Computed values

Crystal	Space group	Case	Functional	Remark	Result
MnFe6Al5	Cmmm	-	GGA-PBEsol	-	density of electronic states g(E) within roughly 0.4 eV on either side of the Fermi level 1.201 states/eV per atom; spin polarisation of the electronic states near the Fermi level -18.69 %; arithmetic mean of the Voigt and Reuss shear moduli 119.1 GPa; polycrystalline Young's modulus (Hill) 297.0 GPa; maximum local spin moment 1.843 Bohr magnetons; VRH Poisson's ratio 0.247
Hg2CdSSe2	Cm	As_S, 1 out of 6	r²SCAN+D4	doubtful	net spin magnetic moment per cell 0.391 Bohr magnetons; maximum local spin moment 0.085 Bohr magnetons
Mo5W7	C2/m	-	HSE12s	-	computed VBM–CBM gap 0.00 eV
Pt3Cu	P4/mmm	(110) surface, 3.9 Å film	HSE	doubtful	density of electronic states g(E) within roughly 0.2 eV on either side of the Fermi level 0.902 states/eV per atom
CdPb4S5	Immm	-	GGA-PBEsol	-	polycrystalline transverse sound velocity 1.925 km s⁻¹; Debye temperature derived from elastic moduli 220.6 K
SnZnSSe	-	Cd substituting for Zn in a sheet, 1 in 9	AM05	doubtful	VBM depth below vacuum 5.61 eV
BiInPt5	P4/mmm	Cd_Bi, 1 out of 4	r²SCAN+SOC	-	density of electronic states g(E) within roughly 0.4 eV on either side of the Fermi level 0.471 states/eV per atom
Pt9AlSn2	P4/mmm	neutral Sn vacancy, 24-atom cell, from the pure elements	DFT-LDA	doubtful: it includes the strain energy of another functional's geometry	E_f 3.44 eV
Ir6SrSiAs3	P-6m2	-	r²SCAN	-	density of electronic states g(E) within roughly 0.4 eV on either side of the Fermi level 0.388 states/eV per atom
Ga4V2Sc (101)	I4/mmm	16.0 Å thick layer	DFT-LDA	-	E_vac − EF 4.86 eV
Ni5Mn (10-10)	P-62m	3.7 Å thick layer	PET-OMat-S (machine-learned potential)	-	surface energy γ 2.44 J/m²
Ni2Co4WMo	Cmmm	-	mBEEF	-	E_form 0.05 eV atom⁻¹